aqueous reaction H3FO6Si4 (SMILES F[Si]12O[SiH]3O[SiH](O[SiH](O3)O1)O2) + H2O → H5FO7Si4 (SMILES O[SiH]1O[SiH]2O[SiH](O1)O[Si](O)(F)O2), purely implicit solvation in pure water, undissociated molecules at 1 M by ωB97M-V/C-PCM//B3LYP-D4 (remark: checked against only a few measurements) => Gibbs energy of reaction at 25 °C -60.2 kJ/mol
cleavage of the CH2FCHF–H bond in gas-phase CH2FCH2F, parent molecule: 1,2-difluoroethane by r2SCAN-D4//ωB97X-D3(BJ) (remark: not checked against measurements) => bond dissociation energy at 0 K 3.95 eV